Simulation summary

compound, case, functional, remark, result
GaAlAs2 (P-4m2) with Mg on 6.25% of the Ga sites (6.8×10²⁰ cm⁻³), "ordered alloy, periodic array of neutral dopants, at the undoped r2SCAN lattice, no spin-orbit coupling", HSE06 on r²SCAN geometries, not checked against measurements, no. of itinerant holes per dopant atom 1; calculated band gap Eg of the undoped host 1.825 eV
"GaP:Zn (F-43m, [Zn] = 1.5×10²¹ cm⁻³, 6.25% of the Ga sublattice)", "neutral dopants arranged periodically, fixed undoped r2SCAN cell, without spin-orbit interaction", HSE06 on r²SCAN geometries, not checked against measurements, no. of itinerant holes per dopant atom 1; calculated band gap Eg of the undoped host 2.263 eV
"Zn-substituted GaAlAs2 (P-4m2, 6.25% of Ga atoms replaced, dopant density 6.8×10²⁰ cm⁻³)", "non-SOC calculation, ordered alloy host at its undoped r2SCAN lattice constants, periodic neutral impurity array", r²SCAN, not checked against measurements, no. of itinerant holes per dopant atom 1
F-43m SiGe host with beryllium incorporated at 1.56% of the silicon lattice positions (3.7×10²⁰ cm⁻³), "non-SOC calculation, ordered alloy host at its undoped r2SCAN lattice constants, periodic neutral impurity array", LAK on r²SCAN geometries, not checked against measurements, no. of itinerant holes per dopant atom 2
2H-stacked MoS2 (P63/mmc) in which phosphorus substitutes for 1.56% of the sulfur atoms (impurity density 5.8×10²⁰ cm⁻³), "layered bulk crystal, periodic neutral dopants, pristine r2SCAN+rVV10 cell, no SOC", TASK on r²SCAN+rVV10 geometries, not checked against measurements, no. of itinerant holes per dopant atom 1
F-43m AlP host with magnesium incorporated at 3.12% of the aluminum lattice positions (7.6×10²⁰ cm⁻³), "neutral dopants arranged periodically, fixed undoped r2SCAN cell, without spin-orbit interaction", r²SCAN, not checked against measurements, no. of itinerant holes per dopant atom 1
AlSb (F-43m) with Si on 1.56% of the Sb sites (2.7×10²⁰ cm⁻³), "periodic array of neutral dopants, at the undoped r2SCAN+rVV10 lattice, no spin-orbit coupling", LAK on r²SCAN geometries, not checked against measurements, no. of itinerant holes per dopant atom 1
F-43m SiGe host with zinc incorporated at 1.56% of the silicon lattice positions (3.7×10²⁰ cm⁻³), "non-SOC calculation, ordered alloy host at its undoped r2SCAN lattice constants, periodic neutral impurity array", TASK on r²SCAN geometries, not checked against measurements, no. of itinerant holes per dopant atom 2
SiGe (F-43m) with Zn on 3.12% of the Ge sites (7.3×10²⁰ cm⁻³), "ordered alloy, periodic array of neutral dopants, at the undoped r2SCAN lattice, no spin-orbit coupling", r²SCAN, not checked against measurements, no. of itinerant holes per dopant atom 2
F-43m SiGe host with magnesium incorporated at 3.12% of the silicon lattice positions (7.3×10²⁰ cm⁻³), "non-SOC calculation, ordered alloy host at its undoped r2SCAN lattice constants, periodic neutral impurity array", r²SCAN, not checked against measurements; one dopant per cell can't show mixed charge states, no. of itinerant holes per dopant atom 2
F-43m AlSb host with magnesium incorporated at 3.12% of the aluminum lattice positions (5.4×10²⁰ cm⁻³), "ordered neutral dopants, r2SCAN+rVV10 lattice parameters of the pristine host, spin-orbit coupling neglected", LAK on r²SCAN geometries, not checked against measurements, no. of itinerant holes per dopant atom 1